| Formula | Space group | Method | Result |
|---|---|---|---|
| Ca4NH5 | Immm | r²SCAN shifted to the HSE06 gap | refractive index at 589 nm (along a) 2.07; refractive index at 589 nm (along b) 2.02; refractive index at 589 nm (along c) 2.05 |
| Cr2Mn3Al | P4/mmm, #123 | DFT-r2SCAN | log moment slope with log volume 0.98; hydrostatic bulk modulus 78.6 GPa |
| Na3Th2PaTe6 | C2/m, #12 | r²SCAN+rVV10 | field gradient Vzz (Th) -4.28 ×10²¹ V/m²; field gradient's asymmetry (Th) 0.70; quadrupole coupling size (Th) 322 MHz; highest NQR line (Th) 89.6 MHz |
| NiPt | Cm | DFT-r2SCAN | plasma frequency 5.55 eV; rms Fermi velocity 4.63 ×10⁵ m/s; resistivity times mean free path 9.13 ×10⁻¹⁶ Ω m²; lowest plasma frequency 4.45 eV; highest plasma frequency 6.55 eV; resistivity times mean free path along best axis 6.44 ×10⁻¹⁶ Ω m² |
| HfTiMnCo | F-43m, #216 | DFT-r2SCAN | magnetic moment 0.00 μB per atom |
| Cs2HgU3S8 | Cm, #8 | r²SCAN+rVV10 | formation energy -1.46 eV per atom |
| sodium metaborate (NaBO2) | R-3c, #167 | DFT-r2SCAN | electron mass (in the ab plane) 0.70 m_e; electron mass (along c) 0.38 m_e |
| NaSnN | P63mc, #186 | r²SCAN+rVV10 | electrons per atom (filled shells, Sn 5s) 1.4; band centre from the valence band top (filled shells, Sn 5s) -5.68 eV; electrons per atom (filled shells, Sn 5p) 1.8; band centre from the valence band top (filled shells, Sn 5p) -2.34 eV; electrons per atom (filled shells, N 2p) 4.3; band centre from the valence band top (filled shells, N 2p) -2.53 eV |
| TlPu2F7 | Cmmm, #65 | DFT-r2SCAN | magnetic moment 0.00 μB per atom |
| NaAg2Br2Cl | Cmc21 | r²SCAN+rVV10 | formation energy -0.89 eV per atom |
| Ti10In3Sb3 | P-62m | DFT-r2SCAN | nearest neighbours (Ti–Ti) 2.70 Å; nearest neighbours (Ti–In) 2.75 Å; nearest neighbours (Ti–Sb) 2.75 Å |
| Y4PtTe2S | P2/m, #10 | r²SCAN+rVV10 | formation energy -1.69 eV per atom |
| WMoPd4 | P4/mmm | DFT-r2SCAN | bulk modulus 222 GPa |
| Ti2TeS6 | C2/m | r²SCAN+rVV10 | electron effective mass 0.82 electron masses |
| FeGaCl6 | Cm, #8 | r²SCAN+U+rVV10 | electrons per atom (filled shells, Fe 3d) 5.8; band centre from the valence band top (filled shells, Fe 3d) -5.26 eV; electrons per atom (filled shells, Ga 4s) 0.9; band centre from the valence band top (filled shells, Ga 4s) -7.61 eV; electrons per atom (filled shells, Ga 4p) 1.5; electrons per atom (filled shells, Cl 3p) 5.4 |
| FrLi5(BO3)2 | C2/c | DFT-r2SCAN | hole mass (at 3° from the normal to the ab plane) 2.6 m_e; hole mass (along b) 4.9 m_e |
| C26H38N6S2 | P-1, #2 | r²SCAN+rVV10 | mean Bader charge (C) 0.18 e; mean Bader charge (H) 0.08 e; mean Bader charge (N) -1.23 e; mean Bader charge (S) -0.17 e |
| Ba2PtCuZn6 | R-3m | DFT-r2SCAN | formation energy -0.35 eV per atom |
| Pd12InSb3 | P4/mmm, #123 | DFT-r2SCAN | unscreened plasma energy of free electrons 3.26 eV; least unscreened plasma energy over polarisations 2.67 eV; lowest plasmon 21.12 eV; plasmonic quality −ε1/ε2 at 633 nm 0.20; sunlight absorbed by an opaque piece 37 %; daylight through a 10 nm film 16 % |
| La3ReO6Cl3 | P63/m | DFT-r2SCAN | formation energy -3.00 eV per atom |
| FeCoB2 | Pmc21, #26 | DFT-r2SCAN | mean Bader basin volume (Fe) 8.6 Å³; mean Bader basin volume (Co) 8.8 Å³; mean Bader basin volume (B) 6.8 Å³ |
| Sn2GeS4 | P21/c, #14 | r²SCAN+rVV10 | electron effective mass 0.57 electron masses |
| Cr2Ni9Rh | P4/mmm | DFT-r2SCAN | site moments (Cr) 2.70 μB; site moments (Rh) 0.98 μB |
| InMoF6 | Fm-3m, #225 | DFT-HSE06 | sizes of the largest moments within atomic spheres (Mo) 1.77 μB |